Crystal; Symmetry; System; Method; Density of states within about 0.2 eV of the Fermi level [states/eV per atom]
C3 Ge5; #156; -; r²SCAN; 0.247
Al1 As1 Bi2 In2; #187; external pressure of 1 GPa; LDA; 0.492